Computed values

According to DFT (r2SCAN), an In atom (neighbours O at 2.05, 2.07, 2.10, 2.13 and 2.32 Å; nearest metal In at 3.20 Å; 4.96 Å from the defect) at an O vacancy holding one H (charge 0; as H on metal; the missing O was bonded to 2 Ga and 1 Zn; nearest metals Ga at 1.7 Å, Ga at 1.8 Å, Zn at 2.0 Å, Ga at 3.5 Å and Zn at 3.6 Å) in amorphous In-Ga-Zn oxide (In:Ga:Zn = 1:3:2) (remark: not checked against measurements; a learned potential made the glass; this method's Ga and In couplings were 30 to 70% too small in two measured radicals; the isotropic part lacks core polarization; this form is never the stable one in HSE06) has an isotropic ¹¹⁵In hyperfine coupling of 81.9 MHz, a principal ¹¹⁵In hyperfine value (smallest in size) of 78.1 MHz, a principal ¹¹⁵In hyperfine value (middle in size) of 78.2 MHz and a principal ¹¹⁵In hyperfine value (largest in size) of 89.4 MHz.
According to DFT (r2SCAN), an O atom (bonded to 2 Ga and 1 Zn; 2.82 Å from the defect) at an O vacancy holding two H (charge 0; as two H on metals; the missing O was bonded to 1 In, 1 Ga and 1 Zn; nearest metals Ga at 2.2 Å, Zn at 2.2 Å, In at 2.3 Å, Zn at 3.3 Å and Zn at 3.5 Å) in amorphous oxide with a metal composition of In:Ga:Zn = 1:3:6 (remark: such values missed their lab check; a learned potential made the glass) has a quadrupole coupling C_Q of ¹⁷O of 4.36 MHz and a field-gradient asymmetry η of 0.53.